DFT results

Crystal & Case & Functional & Quadrupole coupling eQVzz/h of ⁶⁹Ga [MHz] & Net spin on the atom (in its Voronoi cell) [electrons] \\
\hline
wurtzite GaN & Fe-for-Ga substitution next to Li in an interstitial position (Fe$_\text{Ga}$–Li$_\text{i}$), charge 0, spin 2, about Cs symmetry, nucleus: Ga with 4 N at 1.91 to 1.96 Å, 3.06 Å from the atom with the most spin, mean of 2 alike & DD-PBE0 on HSE06 geometries & -7.78 & 0.010 \\